Calculated properties

When an ordered alloy with V substituting for 1 of 16 Mo atoms in Mo [Im-3m, No. 229] (Mo15V (Pm-3m), neutral cell) is calculated with r²SCAN (remark: good to about 1 Å³), the volume change per V atom relative to the pure host is -2.3 Å³.